{"compound": "Sn3VO5", "space_group": "P21/c", "method": "r2SCAN+U+rVV10", "volume per atom [A^3/atom]": 15.5}
{"compound": "FeMoF6", "space_group": "R-3", "method": "r2SCAN+U", "volume per atom [A^3/atom]": 13.2}
{"compound": "Au2(O2)F6", "space_group": "#2", "method": "r2SCAN+rVV10", "volume per atom [A^3/atom]": 13.9}
{"compound": "HfMn6Ge6", "space_group": "#191", "method": "r2SCAN", "volume per atom [A^3/atom]": 14.0}